Simulation summary

GGA-PBE predicts that SrLa2Sn3O9 (P-3m1) has a mean density of states in a window of roughly ±0.4 eV centred on EF of 0.401 states/eV per atom.
GGA-PBE gives PdCrO2 (palladium chromium oxide) (C2/m) (-2.25% (010) biaxial strain, out-of-plane dimension fixed) a mean NN distance of 1.957 Å, a minimum first-shell distance around Pd of 1.979 Å and a largest Pd–ligand distance in the first coordination shell of 1.979 Å.